- Cd4RbP2As [No. 123]: LDA (remark: without LO-TO splitting) highest phonon wavenumber at q = 0 (without LO–TO splitting) 262 cm-1
- intermetallic ScNbMoGa [No. 99], biaxially strained by -0.5% in the (110) plane: HISS average volume per atom 18 Å^3/atom
- SrPtAs [I41md]: PBEsol ρλ along the c-axis 28.87 10⁻¹⁶ Ω m², energy relative to the P63/mmc phase -15.50 meV per atom
- BaCaMgAu2 [I-4m2]: PET-OMAD-S (machine-learned potential) formation enthalpy -0.6 eV/atom